crystal, system, functional, remark, result
the gas-phase reaction Te(SMe)2 → Te(SMe) + SMe, -, CCSD(T)//PBE0-D3(BJ), not checked against measurements, bond dissociation enthalpy at 298 K 206.6 kJ/mol
gas-phase reaction Si(NH2)4 → Si(NH2)3 + NH2, -, CCSD(T)//PBE0-D3(BJ), not checked against measurements, bond dissociation enthalpy at 298 K 476.3 kJ/mol
gas-phase reaction InBr3(NHMe2) → InBr3 + HNMe2, -, r²SCAN-D4//PBE0-D3(BJ), this method missed its lab check, bond dissociation enthalpy at 298 K 134.3 kJ/mol
gas-phase reaction Cu(hfac)(CNMe) → Cu(hfac) + CNMe, "CNMe: methyl isocyanide, hfac: hexafluoroacetylacetonato", PBE0-D3(BJ), this method missed its lab check, bond dissociation enthalpy at 298 K 195.3 kJ/mol; reaction entropy at 298 K and 1 bar 129 J/(mol K)
gas-phase reaction InMe2(OtBu) → InMe(OtBu) + Me, -, r²SCAN-D4//PBE0-D3(BJ), not checked against measurements, bond dissociation enthalpy at 298 K 228.3 kJ/mol
the gas-phase reaction Ga(triaz)3 → Ga(triaz)2 + triaz, "triaz: 1,3-diisopropyltriazenido", PBE0-D3(BJ), not checked against measurements, bond dissociation enthalpy at 298 K 340.0 kJ/mol; reaction entropy at 298 K and 1 bar 246 J/(mol K)
gas-phase reaction AlEt3(CO) → AlEt3 + CO, -, ωB97M-V//PBE0-D3(BJ), this method missed its lab check, bond dissociation enthalpy at 298 K 29.1 kJ/mol; Gibbs energy of reaction at 298 K and 1 bar -12 kJ/mol; Gibbs energy of reaction at 500 K and 1 bar -41 kJ/mol; Gibbs energy of reaction at 700 K and 1 bar -70 kJ/mol
gas-phase reaction WO2(OiPr)2 → WO2(OiPr) + OiPr, -, ωB97M-V//PBE0-D3(BJ), not checked against measurements, bond dissociation enthalpy at 298 K 448.7 kJ/mol; Gibbs energy of reaction at 298 K and 1 bar 388 kJ/mol; Gibbs energy of reaction at 500 K and 1 bar 345 kJ/mol; Gibbs energy of reaction at 700 K and 1 bar 302 kJ/mol
gas-phase reaction NiCl2(NH3) → NiCl2 + NH3, -, ωB97M(2)//PBE0-D3(BJ), this method missed its lab check, bond dissociation enthalpy at 298 K 118.3 kJ/mol
gas-phase reaction AlCl2(StBu) → AlCl2 + StBu, -, CCSD(T)//PBE0-D3(BJ), not checked against measurements, bond dissociation enthalpy at 298 K 372.4 kJ/mol
gas-phase reaction Ti(CH2Ph)Cl3 → TiCl3 + CH2Ph, -, CCSD(T)//PBE0-D3(BJ), -, bond dissociation enthalpy at 298 K 192.0 kJ/mol
the gas-phase reaction IrCp(CO)(PMe3) → IrCp(CO) + PMe3, -, PBE0-D3(BJ), not checked against measurements; a ground state's spin is unsure, bond dissociation enthalpy at 298 K 304.6 kJ/mol; reaction entropy at 298 K and 1 bar 183 J/(mol K)